First-principles data

formula	space group	system	observed	theory	calculated electronic band gap [eV]
Al2Se2Te	I4_1md	-3% uniaxial strain along [100]	-	PBE0	3.91
Ca2AlSi	Amm2	-	-	DFT-HSE06	0.00
CsCuC2	P4/mmm	on the lattice of RbCuC2	-	DFT-HSE06	2.72
Ag4Zn2InGa	Cmmm	-	-	rMS-RPBEl	0.00
RhAsSe	P213	at 5 GPa	-	DFT-HSE06	1.62
Y2Sc2O	P4/mmm	-	-	DFT-HSE06	0.00
CaAu2P4	I4/mmm	-	-	vdW-DF3-opt1	0.00
Rb2CrF5	P4/mmm	-	-	DFT-PBEsol	1.52
TaN	I41md	+0.8% biaxial strain in the (001) plane	unstrained TaN (ε, hexagonal, P-62m): band gap 0 eV (a metal, no gap)	HSEsol	1.01
InSnI3	C2/m	-	-	DFT-r2SCAN	1.65
TaZrMoS6	P3m1	-	-	DFT-PBEsol	0.00
YSc2InN	P4/mmm	+0.75% uniaxial strain along [110]	-	HSE12	0.00
Li4CuNF2	Immm	-	-	DFT-PBEsol	0.45
HfMo3N4	Pm-3m	-	-	PBEsol+DMFT	0.00
Mg4InSn	P4/mmm	-	-	vdW-DF2	0.00
CsMg4Bi3	P4/mmm	-	-	HSE03	1.06
ZnIn2Se4	P-42m	-1% biaxial strain in the (001) plane	unstrained ZnIn2Se4 (defect chalcopyrite, I-4): band gap 1.82 eV (298 K)	DFT-r2SCAN	1.41
BeZnS2	Pmn2_1	-	-	DD-r²SCANH	4.41
La2Rh3Ge	R-3m	-	-	OFR2	0.00
PS	C2/c	at 1 GPa	-	HSE06+D3	2.87
SnSi3	P-4m2	at 1 GPa	-	PBE0	1.41
cubic CsTaO3	-	-	-	DFT-HSE06	3.02
Y2ScInN4	Pmm2	-3.6% uniaxial strain along [001]	-	PBE0-1/3	3.11
NiAuAg2	R3m	-	-	DFT-HSE06	0.00
B11 TiAg	-	+0.8% uniaxial strain along [110]	-	HISS	0.00
FePt4	C2/m	-	-	DFT-PBEsol	0.00
V5Sn	Cmmm	-	-	WC	0.00
Sn2TiS3Se3	P3m1	-	-	rVV10	0.28
Cr5Ta	P6/mmm	-	-	optB88-vdW	0.00
HfSe2Br2	C2/m	-	-	HSE06+D3	2.15
MgAuP	P4/nmm	-	-	LAK	0.00
SrCu2O4	Pmna	on the lattice of CaCu2O4	-	DD-r²SCANH	2.60